Simulation summary

r2SCAN run on B1 MgO, complex formed by a H interstitial and a Li-on-Mg substitution, charge 0, atom: O with 1 H at 0.98 Å, 5 Mg at 2.14 to 2.24 Å and 1 Li at 2.48 Å, 1.0 Å from the defect finished: O Bader charge q (ground state) = -1.51 e, shift in the QTAIM atomic charge of O from its value in the defect-free crystal = 0.16 e
ωB97M-V//ωB97X-D3(BJ) run on gas-phase dissociation Zr(NMe2)(OH)3⁺ → Zr(OH)3 + NMe2⁺ (rearranged) (remark: not checked against measurements) finished: 0 K dissociation energy = 2.07 eV
DD-PBE0 on HSE06 geometries run on 4H-SiC, complex formed by a S-on-C substitution and a Ga-on-Si substitution, 4H polytype, charge 0, spin 1/2, on the hexagonal site of C and the hexagonal site of Si, about C1 symmetry, nucleus: Si with 3 C at 1.83 to 1.84 Å and 1 S at 2.19 Å, with the most spin (remark: may not be the lowest state of this charge; the cell is far too small for this state; sensitive to the k-mesh; the isotropic part lacks core polarization) finished: isotropic hyperfine interaction with the ²⁹Si nucleus = -23.9 MHz, ²⁹Si anisotropic hyperfine parameter b (with A∥ = a + 2b) = -13.1 MHz
HSE06 run on beta-Ga2O3, Ca-on-Ga substitution, charge 0, spin 1/2, on the Ga site with 6 O at a mean 2.00 Å, about C1 symmetry, nucleus: O with 3 Ga at 1.84 to 1.97 Å, 2.81 Å from the atom with the most spin finished: net p-electron spin within the atom's projector augmented-wave sphere = 0.051 electrons
HSE06 run on tetragonal TiSrO3, Zn-on-Ti substitution, net spin 0 μB at charge 0 and 1 μB at charge -1 (remark: one charge is never the lowest (negative U); one vibration describes it poorly; depends on the cell's size; may include a distortion of the host itself; such barriers missed their lab check, and real ones can be far lower) finished: classical h⁺ capture barrier (CCD curve crossing, q_initial = -1) = 0.42 eV
r2SCAN on HSE06 geometries run on wurtzite GaN (P63mc), Rh on Ga's site, charge 0, spin 1, about C3v symmetry, nucleus: Ga with 4 N at 1.94 to 1.96 Å, 3.15 Å from the atom with the most spin, mean of 3 alike finished: ⁶⁹Ga nuclear quadrupole coupling eQV_zz/h = -3.18 MHz, Voronoi spin population of the atom = 0.000 electrons
RPBE on rescaled r2SCAN geometries run on RuO2 (#136), chlorine trapped by the oxygen vacancy (remark: not checked against measurements; run without spin, though r2SCAN would give the crystal moments) finished: base-10 logarithm of the number of vacancies per host atom needed to bind half of the chlorine atoms at 100 °C = -78.6, base-10 logarithm of the number of vacancies per host atom needed to bind half of the chlorine atoms at 400 °C = -43.5, base-10 logarithm of the number of vacancies per host atom needed to bind half of the chlorine atoms at 800 °C = -27.2
PBEsol run on amorphous InGaZnO4 with 6.9 OH per nm², band of the Ga-O stretch of O bonded to Ga and Ti (mixed with the Ti-O stretch of OH bonded to Ga and Ti; Ti-Cl stretch of Cl bonded to Ti; one mode per cell) at the reacting site after the step O-H* + TiCl4 → O-TiCl3* + HCl, 1.2 nm² cell (remark: one small patch, and a learned potential made the glass; the product may have lower forms) finished: mean length of the bonds involved in the stretch = 1.878 angstrom
r2SCAN-D4//ωB97X-D3(BJ) run on gaseous MoCl5(OSiMe3), name: pentachloro(trimethylsiloxo)molybdenum (remark: not checked against measurements) finished: vertical ionisation energy (VIE) = 9.66 eV, vertical electron affinity EA_v = 3.65 eV, AEA = 4.04 eV, E(neutral) − E(anion) at the anion's equilibrium geometry = 4.06 eV
r2SCAN+rVV10 run on non-crystalline MgSiO3, one Ar atom, at one cell's bottleneck, in a ring of 3 Mg, 3 Si and 6 O atoms, centred 1.05 Å from the nearest atom of the undisturbed glass, closest contact Ar to Mg 2.29 Å (remark: not checked against measurements; a learned potential made the glass; bonds of the glass change; a lower path may be missing) finished: activation energy for permeation, from the gas phase to the top of the easiest path through the glass = 3.82 eV, bottleneck energy of the easiest diffusion path through the glass, relative to the most stable site = 3.64 eV, change in the permeation barrier due to zero-point motion = 0.04 eV
rev-vdW-DF2 run on CO(ads) on (Al,Co)-terminated CoAl(110) with Al(CH3)(ads) already present at 6.6 nm⁻², 0.91 nm² cell (remark: this method missed its lab check on clean surfaces) finished: ΔE_ads (negative for stable adsorption) = -1.74 eV, shift in adsorption energy vs. the clean surface (positive if weaker) = 0.56 eV
r2SCAN+rVV10 run on α-cristobalite SiO2(101) with 4.9 single silanols per nm², reaction Sn-O-H* + Ti(OMe)4 → Sn-O-Ti(OMe)3* + MeOH (next cycle's ligand exchange; following O-H* + SnCl4 → O-SnCl3* + HCl and then O-SnCl3* + H2O → O-SnCl2(OH)* + HCl and then O-SnCl2(OH)* + H2O → O-SnCl(OH)2* + HCl and then O-SnCl(OH)2* + H2O → O-Sn(OH)3* + HCl; the grafted Sn is bonded to one O and one OH of the surface), 1.63 nm² cell (remark: the starting surface has a lower form) finished: zero-point vibrational energy (ZPVE) correction to the adsorption energy prior to reaction = 0.04 eV
r2SCAN run on interstitial Rh in amorphous Ge2As3Se5, charge 0, mean over cells (remark: a learned potential made the glass) finished: Bader charge on the rhodium (Rh) atom at the migration transition state = -0.02 e, net spin moment at the transition state of migration = 1 μ_B, nearest-neighbor distance of Rh at the transition state of migration = 2.28 angstrom, distortion energy of the amorphous matrix at the saddle point for migration = 0.38 eV
BEEF-vdW on rev-vdW-DF2 geometries run on bare m-HfO2(-111) surface, ordered monolayer of the thiol C6HF5S (R-SH → RS* + H*, R = pentafluorophenyl, H* on a surface anion), 3.44 molecules per nm², 3 per cell (remark: not checked against measurements; protons moved, so the layer isn't quite the equation's product) finished: energy change per molecule on reaction of the gas with the uncoated surface (negative if energy is released) = -1.21 eV
ωB97M-V/SMD//B3LYP-D4 with no outer waters run on [Ce(CH4N2O)(H2O)7]³⁺(aq), dodecahedral, doublet, ligand bound by 1 carbonyl O; ligand, in any protonation state: urea finished: orbital energy of the HOMO = -9.263 eV, LUMO level (possibly a diffuse orbital) = 0.178 eV, implicit solvation energy = -1745.1 kJ mol⁻¹, electric dipole moment μ (centre-of-mass origin) = 12.24 D
r2SCAN-D4/SMD//B3LYP-D4 run on the aqueous cleavage of the Sn-O bond of Sn(CH3)2(OH)-OSn(OH)2CH3 (a cluster model of a tin-oxo resist) by water, 3 further explicit waters, in pure water, hydrolysis (remark: this method missed its lab check; includes the metal's uptake of water; the metal may hold too few waters; forms with a further bridge, which can be much lower, were left out) finished: relative Gibbs energy of the pre-reactive complex (25 °C, separated reactants as zero) = -11.2 kJ mol⁻¹, product-complex free energy at 25 °C, referenced to the free reactants = -3.7 kJ mol⁻¹